* Mn3Ga in Pm, No. 6, (001) biaxial strain, ε = +0.75%: SevenNet-l3i5 (machine-learned potential) (remark: doubtful) energy relative to the unstrained cell 1.109 meV/atom, mean in-plane stress, positive in tension 1.918 GPa
* 1T-HfSe2: r2SCAN+rVV10 (remark: without LO-TO splitting) highest zone-center phonon 222 cm-1
* Cu2Mn3NbO8 in P63mc, No. 186: PBE+U lattice constant a 6.094 Å, lattice constant c 10.01 Å
* AlB3N4 in P-4m2, No. 115, (110) biaxial strain, ε = -1.5%: SCAN volume 7 Å³/atom
* ZrIr6Ge3Si3 in P-6m2: PET-OMat-S (machine-learned potential) volume 16 Å³/atom
* VMoSTe3 in P3m1, No. 156: DFT-LDA (remark: doubtful: it includes the strain energy of another functional's geometry) formation energy -0.4 eV/atom
* TiNbN2 in P-6m2, No. 187: DFT (PBEsol) volume 10 Å³/atom
* Hf5SiN8 in R-3m: DFT (PBEsol) volume 12 Å³/atom
* BaTi2V2O9 in Pmmn, No. 59: r2SCAN meta-GGA largest spin moment on one atom 1.060 μB
* Ge4ScBi3Te10 in Pm, +1.5% biaxial strain in the (001) plane: AM05 (remark: doubtful) calculated band gap 0.4 eV
* NbNi9Ga2 in P4/mmm, No. 123, (001) biaxial strain, ε = +2%: DFT (PBE) calculated band gap 0.0 eV
* Co2PBr in R3m, No. 160: DFT (PBE) density 5.297 g/cm³, mean distance to the nearest neighbour 2.214 Å, lattice constant a 3.637 Å, lattice constant c 18.78 Å, mean distance from the Co site to its first shell of neighbours 2.202 Å
* ordered W0.5Mo0.5Si2 in P2, No. 3, (001) biaxial strain, ε = -2.4%: HSE06 hybrid DFT calculated smallest direct gap 0.991 eV
* CaPbF4 in R-3m, +2% biaxial strain in the (0001) plane, other dimensions held: DFT (PBE) calculated band gap 4.7 eV
* MgInS2I in P2/m: PET-MAD-S 1.6 (machine-learned potential) lowest optical phonon at the zone centre (negative if imaginary) 36.23 cm⁻¹
* CdMnTa2O7 in Ima2, No. 46: PBE+U volume 13 Å³/atom
* ordered ZnS0.5Se0.5 in P3m1, No. 156, 2 GPa: HSE06 hybrid DFT calculated band gap 2.6 eV
* HfVC in P3m1, No. 156: MACE-MPA-0 (machine-learned potential) formation energy -0.5 eV/atom
* Ti2PtZn in P4mm, No. 99: revPBE density of states within about 0.2 eV of the Fermi level 0.624 states/eV per atom, mean Fermi velocity 3.204 10⁵ m/s
* Ba3ZnP2S in P4/mmm, No. 123, 0.5 GPa: DFT (PBE) volume 33 Å³/atom
* CoZnO2 in P3m1, No. 156, (0001) biaxial strain, ε = -1%: DFT-LDA (remark: not the ground state; doubtful: the average over energy may be far from the value at the Fermi level itself, and can even change the other way) density of states within about 0.2 eV of the Fermi level 0.622 states/eV per atom
* CrPb in P63/mmc, No. 194: r2SCAN meta-GGA (remark: not the ground state) density of states within about 0.2 eV of the Fermi level 0.636 states/eV per atom, mean Fermi velocity 5.611 10⁵ m/s, spin polarisation near the Fermi level -5.16 %, largest spin moment on one atom 3.657 μB
* HfZrO4 in I41/a: MACE-MPA-0 (machine-learned potential) energy relative to the R-3m structure -31.17 meV/atom
* AgMn4O8 in R-3m, No. 166, uniaxial strain ∥ [11-20]: +1.6%: DFT (PBEsol) lattice constant a 5.667 Å, lattice constant c 16.93 Å, density 4.772 g/cm³, mean distance to the nearest neighbour 1.947 Å, shortest distance from Ag to its first shell of neighbours 2.444 Å, longest distance from Ag to its first shell of neighbours 2.461 Å